{"compound": "CdMgSSe", "space_group": "R3m", "system": "+0.75% biaxial strain in the (0001) plane", "method": "DFT-LDA", "atomic volume [A^3/atom]": 24.8}
{"compound": "BaSeBr", "space_group": "Immm", "method": "HSE06 hybrid DFT", "calculated band gap E_g [eV]": 2.62}
{"compound": "TiRuAl2", "space_group": "F-43m", "method": "PBEsol+DMFT", "calculated band gap E_g [eV]": 0.46}
{"compound": "In3Al2P2As3", "space_group": "R3m", "system": "+1% (0001) biaxial strain, out-of-plane dimension fixed", "method": "HSE06 hybrid DFT", "calculated direct band gap [eV]": 1.156, "strain-induced change in total energy [meV/atom]": 2.563, "average of the two in-plane principal stresses (tension taken as positive) [GPa]": 1.601}